Computed values

* VNb3C2N2 in P3m1: RPA@r²SCAN formation energy -0.68 eV atom⁻¹
* In4Ga4Se7Te in P3m1: LDA (remark: doubtful: it includes the strain energy of another functional's geometry) formation energy -0.46 eV atom⁻¹
* Cs2NpI6 in Fm-3m: MS-PBEl formation energy -1.26 eV atom⁻¹
* MgZn5STe3Se2 in Pm: PBEsol formation energy -0.60 eV atom⁻¹
* CoAu2CuBi2 in C2/m: PET-OMat-S (machine-learned potential) formation energy 0.10 eV atom⁻¹
* PbZnTe2 in R3m: r²SCAN+D3(BJ) formation energy -0.31 eV atom⁻¹
* ZrSi2 in P6_422: PET-OMat-S (machine-learned potential) formation energy -0.51 eV atom⁻¹ [measured: ZrSi2 (C49, Cmcm): formation enthalpy -159 kJ/mol, or -0.549 eV/atom (298 K)]
* XeCl2 in I4/mmm: r²SCAN+D4 formation energy -0.07 eV atom⁻¹
* Li2TlAsS4 in I-42m: PET-OMat-S (machine-learned potential) formation energy -0.65 eV atom⁻¹
* Sc2BiSbO6 in R3: HSE06 formation energy -2.46 eV atom⁻¹
* LuFeGa5 in P4/mmm: HSE06 (remark: doubtful: it includes the strain energy of another functional's geometry) formation energy -0.20 eV atom⁻¹
* Ru2Pt7 in P-31m: r²SCAN+rVV10 formation energy 0.02 eV atom⁻¹
* Sn3S5Se in P3m1: r²SCAN+D3(BJ) formation energy -0.24 eV atom⁻¹
* AuPd4In in Cmmm: AM05 (remark: doubtful: it includes the strain energy of another functional's geometry) formation energy -0.30 eV atom⁻¹
* delta-WN in P-6m2: MACE-MPA-0 (machine-learned potential) formation energy -0.26 eV atom⁻¹ [measured: formation enthalpy -24.5 kJ/mol (δ, WC-type, 298 K)]
* V2PdSi2 in P4/mbm: SevenNet-l3i5 (machine-learned potential) formation energy -0.44 eV atom⁻¹